DFT results

r2SCAN+rVV10 gives Fm-3m CaF2(110) on F-43m HfPdSn(110) an ideal work of separation (W_sep) of 1.00 J/m^2, a shortest nearest-neighbor distance across the interface of 2.00 Å and an interface dipole of -2.62 eV.